Computed values

When the splitting of surface-bound cyclo[C(CC)CCCHCHCH] into the adsorbed fragments cyclo[CCCCHCHCH] and C2 on ruthenium (10-15) is calculated with rev-vdW-DF2 (remark: this method missed its lab check), the barrier height from the adsorbed reactant to the transition state is 1.36 eV.
We ran r²SCAN+rVV10//rev-vdW-DF2 on Mo(PF2)2(PF3)3(a) → Mo(PF2)2(PF3)2(a) + PF3(a) on the molybdenum (110) surface (remark: the same calculation in rev-vdW-DF2 missed its lab check; a bond is so stretched that an adsorbate may be little more than its pieces; the barrier may be too low, as DFT didn't follow the whole path) and found that its barrier height from the adsorbed reactant to the transition state is 0.33 eV.